Calculated properties

We ran HSE12 on a Pd$_3$Te$_2$(010) slab (No. 72) (d$_{slab}$ = 5.5 Å) and found that its calculated VBM–CBM gap is 0.00 eV.